Simulation summary

According to ωB97M-V//ωB97X-D3(BJ), the gas-phase fragmentation [CCl2Br2]⁺ (rearranged structure) → Br⁺ + CCl2Br (remark: not checked against measurements; the ion is at best metastable) has a dissociation energy at 0 K of 3.74 eV.
According to DFT-PBEsol, P_Ir at the Σ5 (310)[001] STGB of CsCl-type IrAl (1 solute atom per 0.85 nm²) (remark: not checked against measurements) has a Rice-Wang embrittlement energy per solute atom, signed negative for embrittlers and positive for cohesion enhancers, solute not redistributed after cleavage of -0.68 eV.